First-principles data

Formula, Symmetry, Method, "Energy of mixing ΔE_mix (reference states: BaCdOS and BaZnOS, both in space group P63mc) [meV/atom]"
Ba4Zn3CdO4S4, Cm, DFT-PBEsol, 1.021